Simulation summary

When CrCo₂PdN (P4/mmm, No. 123) is calculated with LAK, the volume is 12 A^3/atom.